Computed values

When Ta2O5 in C2/m, No. 12 (under uniaxial strain of +1.2% in the [100] direction) is calculated with HSE06, the computed VBM–CBM gap is 4.6 eV. In the lab, unstrained Ta2O5 (phase not stated) shows a band gap of 3.9 eV.
We ran B3PW91 on SnY4S7 in P-3m1 (at 1.5 GPa) and found that its computed VBM–CBM gap is 2.5 eV.